Computed values

transition-state theory with Eckart tunneling on PW6B95-D3(BJ)//ωB97X-D3(BJ) predicts that the gas-phase ligand exchange MoOF4 + BCl3 → MoOClF3 + BCl2F (remark: not checked against measurements) has a log10 of the high-pressure-limit rate constant (cm³ molecule⁻¹ s⁻¹) at 100 °C of -16.3, a log10 of the high-pressure-limit rate constant (cm³ molecule⁻¹ s⁻¹) at 200 °C of -16.0, a log10 of the high-pressure-limit rate constant (cm³ molecule⁻¹ s⁻¹) at 300 °C of -15.7 and a log10 of the high-pressure-limit rate constant (cm³ molecule⁻¹ s⁻¹) at 400 °C of -15.5. HSE06 gives La on Hf's site next to a vacancy of O in monoclinic HfO2 (P21/c) (in its lowest form at each charge) (remark: not checked against measurements) a relaxation volume ΔV_rel of the -1 charge state, Fermi energy at the valence band edge of 9.5 Å3, a relaxation volume ΔV_rel of the -1 charge state, Fermi energy at the conduction band edge of 9.4 Å3, a dE_f/dε_∥ ((001) biaxial strain, tension positive, charge state -1, EF = E_VBM) of -202 meV/% and a strain sensitivity of the charged-state formation energy at the VBM, q = -1, uniaxial tensile stress along [100], signed per unit tensile strain of -86 meV/%. r2SCAN+rVV10//rev-vdW-DF2 gives Al(CH3CH(CH2)CH3)3Cl adsorbed on Al/Cu-terminated θ-CuAl2(101) (remark: the same calculation in rev-vdW-DF2 missed its lab check) an E_f (vs. Al(s), CH4(g), HCl(g), H2(g)) of 6.13 eV. HSE06 predicts that C on N's site next to a vacancy of Al in wurtzite AlN (P63mc) (net spin 0 μB at charge -2 and 1 μB at charge -3, in a metastable form at charge -2) (remark: the pair isn't bound at some charges) has a (-2/-3) defect level above the top of the valence band of 3.10 eV and a (-2/-3) defect level below the bottom of the conduction band of 2.50 eV. ωB97M-V/SMD//B3LYP-D4 gives aqueous Si-O scission with H3PO4 as the etching species (SiF3-OSi(OH)3 cluster for SiO2) (1 explicit waters beyond the reactants, c(etchant) = 1 mol/L, associative) (remark: this method missed its lab check) a ΔG of the reactant complex vs. separated reactants (25 °C) of 11.3 kJ mol⁻¹, a free-energy difference at 25 °C (first intermediate, an adduct, minus separated reactants) of 3.5 kJ mol⁻¹, a Gibbs free energy of TS2 (Si–O bond formation) relative to the separated reactants at 25 °C of 31.2 kJ mol⁻¹, a relative free energy at 25 °C of the adduct formed as the second intermediate, with the sum of the isolated reactants set to zero of 22.6 kJ mol⁻¹, a ΔG(separated reactants → adduct IM3) at 25 °C of 34.6 kJ mol⁻¹ and a free energy of the Si–O bond-breaking transition state TS4 relative to the isolated reactants at 25 °C of 45.9 kJ mol⁻¹. HSE06 on r2SCAN geometries gives an O atom (bonded to 1 In, 1 Ga and 2 Zn; 2.13 Å from the defect) at interstitial H (charge -1; as a hydroxyl; nearest metals Ga at 2.4 Å, Ga at 2.4 Å, Zn at 2.6 Å, Ga at 3.2 Å and Ga at 3.3 Å) in amorphous InGaZnO4 (cooled at 3 K/ps) (remark: such values missed their lab check; a learned potential made the glass; it may ionize in a larger cell; metals trap two of the electrons, and in HSE06 such forms are almost never as stable as charge +1) a ¹⁷O quadrupole coupling constant (C_Q) of 2.38 MHz. r2SCAN gives a Ga atom (bonded to 4 O; to 5 O without the defect; 2.28 Å from the defect) at an O vacancy holding one H (charge +1; as H on metal; the missing O was bonded to 3 Ga; nearest metals Ga at 1.7 Å, Ga at 2.3 Å, Ga at 2.5 Å, Ga at 2.9 Å and Ga at 3.3 Å) in amorphous Ga-Zn-O with Ga:Zn = 5:1 (remark: such values missed their lab check; a learned potential made the glass) a gallium-71 quadrupolar coupling C_Q of 25.4 MHz and an EFG asymmetry parameter η of 0.80. rev-vdW-DF2 gives Hf_Ti in TiSi2(131) (C54 phase, Si/Ti termination, site depth 2.8 Å) (lattice parameters a < b < c) a Hf height above the topmost atoms of the clean surface of -2.78 angstrom, an off-site relaxation distance of hafnium of 0.05 angstrom, a shortest Hf–Si distance of 2.62 angstrom, a shortest Hf–Ti distance of 3.10 angstrom, a partial charge on Hf from Bader analysis of 1.15 e and a max. host atom displacement of 0.12 angstrom. PBEsol on r2SCAN geometries predicts that Zn_W in a-Ta40W35Si25 (mean across local environments, one per site) (remark: not checked against measurements; a learned potential made the glass; only 1 site gave a value; sites were chosen for an easy hop of the host's atom) has a defect-pair binding energy with a neighbouring V_W (positive: attractive, negative: repulsive) of 0.22 eV, an Em into a neighbouring V_W of 1.93 eV and a relative activation energy for vacancy hopping vs W (barrier difference less binding) of -1.02 eV. harmonic transition-state theory on r2SCAN+rVV10//rev-vdW-DF2 predicts that the reaction Rh(EtCp)(chd)* → Rh(cyclo[CH2CHCHCHCHCH])(EtCp)* + H* on Rh(211) precovered with 11.2 H per nm² (1.78 nm² cell, chd: 1,3-cyclohexadiene) (remark: the same calculation in rev-vdW-DF2 missed its lab check on clean surfaces' barriers; the barrier may be far too high, as the path may not begin at the reactant's lowest pose; only an estimate, as no saddle converged; the slab's lower magnetic state isn't used; may be too fast, as any rise to the separated fragments isn't counted; further bonds break past the saddle) has a log10(k1/s⁻¹), forward step, T = 200 °C of 4.9, a log10(k1/s⁻¹), forward step, T = 300 °C of 6.4, a log10(k1/s⁻¹), forward step, T = 400 °C of 7.5 and a log10 of the reactive sticking coefficient at 300 °C, neglecting site blocking by the layer of 0.0. r2SCAN+rVV10 on r2SCAN geometries gives one impact of a neutral 5 eV H atom on (100)-oriented silicon with 13.5 × 10¹⁴ fluorine atoms/cm² added to its bare p(2×2) asymmetric-dimer surface (normal impact, aimed 0.1 Å from the top Si atom, perpendicular distances of the path 1.30 Å to F 0.8 Å above the top and 1.50 Å to F 0.6 Å above the top, slab temperature 0 K, at the largest force on the projectile) (remark: not checked against measurements; one trajectory, not a mean) a potential energy relative to the slab at rest and the projectile at infinity of 4.14 eV. r2SCAN + T-matrix and Boltzmann transport gives the point defect Te_Ge in germanium (zero net charge) (remark: this method missed its lab check; sensitive to a small gap between the defect's levels) a defect concentration for a 10% reduction in lattice thermal conductivity at 300 K of 1.1e+19 per cm³ and a defect concentration for a 50% reduction in lattice thermal conductivity at 300 K of 2e+20 per cm³. RPBE predicts that the V_Al–O_i center in Al6Re (No. 63) (vacant Al 8f position) (remark: not checked against measurements; only metastable, as the same atoms are lower as a pair) has a relative formation energy of O (most stable site = 0) under extreme Al-rich conditions, at which a native defect forms at no energy cost of 1.41 eV, a relative formation energy of O (most stable site = 0) under extreme Re-rich conditions, at which a native defect forms at no energy cost of 0.99 eV and a defect formation energy relative to the lowest-energy O site, with chemical potentials halfway between their extremes of 1.20 eV. transition-state theory with Eckart tunneling on ωB97M-V//ωB97X-D3(BJ) gives the gas-phase protolysis NbCl4I + HI → NbCl3I2 + HCl (remark: this method missed its lab check on rates) a log10 of the per-collision reaction probability at 100 °C in the high-pressure limit of -9.3, a log10 of the per-collision reaction probability at 200 °C in the high-pressure limit of -8.2, a log10 of the per-collision reaction probability at 300 °C in the high-pressure limit of -7.5 and a log10 of the per-collision reaction probability at 400 °C in the high-pressure limit of -7.0. r2SCAN-D4/SMD//B3LYP-D4 gives the reaction in which OH⁻ cleaves the Ge–N bond of GeF3-NHGe(OH)3, a model fragment of an oxidised germanium nitride surface, in an aqueous medium (microsolvated by 3 extra waters, 1 mol/L etchant, associative route) (remark: this method missed its lab check; no saddle was found, so a constrained structure stands in for it) a relative Gibbs energy of TS1 (Ge-O formation, 25 °C, separated reactants taken as zero) of -8.1 kJ mol⁻¹. PBEsol ΔSCF on HSE06 geometries predicts that an O atom (bonded to 2 Si at 1.61 to 1.64 Å with an angle of 141°; 4.1 Å from the defect's centre; 0.8 Å into the amorphous SiO2 from the Si0.75Ge0.25/SiO2 interface at the channel's lower face) at a Si dangling bond (backed by two Ge and one Si) with added Cl (charge 0; 0.1 Å into the Si0.75Ge0.25 from the Si0.75Ge0.25/SiO2 interface at the channel's lower face) in a stack of HfO2/SiO2 dielectric stack on the (001) surface of Si0.75Ge0.25 constrained in plane to the Si lattice constant (remark: atoms' shifts narrowly missed their lab check; one small model of the interface; the alloy is an ordered stand-in) has an O 1s BE shift vs. the mean BE inside defect-free a-SiO2 on the channel's top surface of -0.63 eV, an initial-state ΔEB of O 1s relative to the mean line in amorphous SiO2 on the channel's upper surface without the defect of -0.01 eV and a final-state ΔEB of O 1s relative to the mean line in amorphous SiO2 on the channel's upper surface without the defect of -0.62 eV. HSE06 on r2SCAN geometries predicts that an O atom (bonded to 1 Ga and 3 Zn at 1.85 to 2.08 Å) in amorphous Ga-Zn-O with Ga:Zn = 1:1 (non-defective cell, melt-quench realization 8) (remark: such values missed their lab check; a learned potential made the glass) has a ¹⁷O quadrupole coupling constant (C_Q) of -3.33 MHz. r2SCAN+rVV10 on rescaled r2SCAN geometries predicts that one I atom captured by the Ru monovacancy in ruthenium aluminide (No. 221) (I coordination: 7 Ru + 7 Al, one Al atom shifted from Al site to Ru site) (remark: not checked against measurements; the lowest interstitial has a host atom off its site, which may take a high barrier to reach; the small cell strains the interstitial, raising its energy) has a vacancy trapping energy of interstitial iodine neglecting zero-point energy (positive when trapping is favorable) of 6.43 eV and an Eb(I–vacancy) for interstitial I (positive = bound, incl. r²SCAN ZPE) of 6.43 eV. HSE06 on r2SCAN geometries gives a Ga atom (bonded to 4 O and 1 H; to 4 O without the defect; 1.86 Å from the defect) at interstitial H (charge -1; as H on metal; nearest metals In at 1.9 Å, Ga at 1.9 Å, Zn at 2.6 Å, Ga at 2.8 Å and Zn at 3.1 Å) in amorphous In-Ga-Zn-O (In:Ga:Zn = 1:4:1) (remark: such values missed their lab check; a learned potential made the glass; usually not the lowest form at this charge; includes a lasting rearrangement of the glass; the sign means little, as η is near 1) a gallium-71 quadrupolar coupling C_Q of -13.0 MHz. transition-state theory on PBEsol with r2SCAN+rVV10's prefactor predicts that a single Zn adatom at a B step (with a triangular microfacet) of Ag(111) (remark: the same calculation in r2SCAN+rVV10 missed its lab check on barriers) has a periphery-diffusion hopping rate per path along the foot of the step at 25 °C of 7.8e+07 s⁻¹, a periphery-diffusion hopping rate per path along the foot of the step at 100 °C of 5.9e+08 s⁻¹, a periphery-diffusion hopping rate per path along the foot of the step at 250 °C of 6e+09 s⁻¹ and a periphery-diffusion hopping rate per path along the foot of the step at 400 °C of 2.1e+10 s⁻¹. HSE06 gives the Ge_Si–B_Si center in 4H-silicon carbide (No. 186) (4H polytype, charge 0, spin 1/2, on the hexagonal site of Si and the hexagonal site of Si, about C1 symmetry, nucleus: Si with 4 C at 1.86 to 1.90 Å, 1.86 Å from the atom with the most spin) (remark: the isotropic part lacks core polarization) a ²⁹Si Fermi contact term of 28.7 MHz and an anisotropic HF interaction constant b for ²⁹Si (defined by A∥ = a + 2b) of 0.75 MHz. HSE06 predicts that the V_Ge–Si_Ge center in rutile germanium dioxide (No. 136) (charge -2, spin 1, about C1 symmetry, nucleus: O with 3 Ge at 1.88 to 1.93 Å, 2.48 Å from the atom with the most spin) has a spin-up minus spin-down p occupation in the atom's PAW sphere of 0.060 electrons. HSE06 ΔSCF on r2SCAN geometries predicts that an In atom (with a share of the trapped electrons; neighbours O at 2.18, 2.19, 2.20 and 2.46 Å; nearest metal Zn at 2.54 Å; 3.93 Å from the defect) at interstitial H (charge -1; as a hydroxyl; nearest metals Zn at 2.3 Å, Zn at 2.5 Å, In at 2.6 Å, In at 2.6 Å and In at 2.8 Å) in amorphous In-Zn-O with In:Zn = 1:2 (remark: not checked against measurements; a learned potential made the glass; it may ionize in a larger cell; metals trap two of the electrons, and in HSE06 such forms are almost never as stable as charge +1; includes a lasting rearrangement of the glass; without the cell's charged background, about 0.2 eV higher per unit of positive charge) has an In 3d core-level shift (CLS) from the mean In binding energy in the pristine film of -0.87 eV. r2SCAN predicts that an O atom (bonded to 1 In and 2 Ga; 2.93 Å from the defect) at interstitial H (charge -1; as a hydroxyl; nearest metals Ga at 2.4 Å, Ga at 2.6 Å, Ga at 2.6 Å, In at 2.7 Å and In at 3.4 Å) in amorphous In-Ga oxide (In:Ga = 1:1) (remark: not checked against measurements; a learned potential made the glass; metals trap two of the electrons, and in HSE06 such forms are almost never as stable as charge +1; without the cell's charged background, about 0.2 eV higher per unit of positive charge; with the core hole its sign may differ) has a ΔEB(O 1s, initial state) with respect to the pristine-film O average of 0.26 eV and a ΔEB(O 1s, initial state) with respect to the same site in the defect-free cell of 0.02 eV. r2SCAN gives the point defect Cl_i in dimolybdenum carbide (No. 60) (p(Cl2) = 1 bar, compound formation neglected) (remark: not checked against measurements; the lowest interstitial has a host atom off its site, which may take a high barrier to reach; in the undisturbed crystal it would dissolve less, bind to vacancies more strongly and perhaps move faster) a base-10 logarithm of the solid solubility of chlorine at 100 °C in atoms per matrix atom of -71.5, a base-10 logarithm of the solid solubility of chlorine at 400 °C in atoms per matrix atom of -41.9 and a base-10 logarithm of the solid solubility of chlorine at 800 °C in atoms per matrix atom of -28.1. r2SCAN+rVV10 gives a 5-atom In cluster on the β-Si3N4(10-10) surface with NH2 and NH groups at 4.5 and 4.5 per nm², respectively (lowest-energy structure found, unreacted with the surface) (remark: this method missed its lab check; may include a change of the surface itself) a dissociation energy for loss of one atom as an isolated adatom of 0.82 eV. HSE06 on r2SCAN geometries predicts that a Ga atom (bonded to 4 O; to 5 O without the defect; 3.67 Å from the defect) at an O vacancy (charge 0; the missing O was bonded to 4 Ga; nearest metals Ga at 2.0 Å, Ga at 2.1 Å, Ga at 2.3 Å, Ga at 2.3 Å and Ga at 3.1 Å) in Ga2O3 in the amorphous phase (remark: such values missed their lab check; a learned potential made the glass) has a gallium-71 quadrupolar coupling C_Q of 17.1 MHz. PBEsol gives the 8-formula-unit SrTiO3 perovskite supercell with 1 Nd substituted for Sr and 1 Al for Ti (single SQS, zero stress, space group P1, pseudocubic axes with a ≤ b ≤ c) (remark: not checked against measurements; omits the quantum motion that keeps real SrTiO3 non-polar; includes local shifts around the defects) a mean Ti polar displacement along the a axis of 0.005 angstrom, an average b-axis polar displacement of titanium atoms of 0.026 angstrom and an average polar displacement of Ti along c of 0.026 angstrom. r2SCAN+rVV10 on rescaled r2SCAN geometries gives one B atom captured by the Ti monovacancy in Ti2AlN (No. 194) (B with 4 Al and 5 Ti neighbors, one Al having left its site to become an antisite on the Ti sublattice) (remark: not checked against measurements) a vacancy trapping energy of interstitial boron neglecting zero-point energy (positive when trapping is favorable) of 0.34 eV and an Eb(B–vacancy) for interstitial B (positive = bound, incl. r²SCAN ZPE) of 0.37 eV. r2SCAN+rVV10 gives bare m-ZrO2(001) with adsorbed SiH2Cl2 (undissociated, 0.93 molecules/nm²) (remark: the surface is metastable, as it has a lower form; at best metastable, as a reacted form is lower in r2SCAN+rVV10; a bond of the surface opens) a net Bader charge of the adsorbate of 0.13 e and an E_vac(after adsorption) − E_vac(before adsorption) of 0.07 eV. HSE06 on r2SCAN geometries predicts that Si3Ge (P-4m2) with Cd on 6.25% of the Ge sites (7.5×10²⁰ cm⁻³) (ordered alloy, periodic array of neutral dopants, at the undoped r2SCAN lattice, no spin-orbit coupling) (remark: not checked against measurements; its carriers are neither clearly free nor bound; the valence band edge is ill-defined) has a theoretical mean position of the second-lowest minority-spin-channel impurity band within the gap with respect to the valence-band top of 0.42 eV, a theoretical onset of the second-lowest minority-spin impurity band within the bandgap above E_VBM of 0.19 eV, a theoretical top of the second-lowest minority-spin impurity band in the band gap, measured from the valence-band maximum of 0.56 eV, a filling of the second-lowest minority-spin impurity band in the gap of 6 %, a fraction on Cd of the second-lowest minority-spin impurity band in the band gap of 15 % and a fraction of the second-lowest minority-spin in-gap impurity band localized on the neighbors of Cd of 27 %. B3LYP-D4/C-PCM predicts that the first transition state in the aqueous cleavage of the Si-N bond of Si(NH2)2-NH in the ring Si(NH2)2NH(SiH2NH)3 (a cluster model of silicon nitride) by OH⁻ (3 further explicit waters, etchant at 1 mol/L, associative path; at this point: Si-O forms) has a length of the Si–N bond to the leaving group of 1.738 angstrom, a magnitude of the imaginary vibrational frequency of 146 1/cm, a Si-O distance (forming bond) of 2.466 angstrom and an angle between the incoming and leaving groups at the reaction center of 80 °.